Simulation summary

tetragonal Ba6SbP3 (I-42d) by HSE06 => calculated band gap including spin-orbit coupling 0.42 eV
Zn8TeSe7 (F-43m) by HSE06 => calculated band gap including spin-orbit coupling 1.94 eV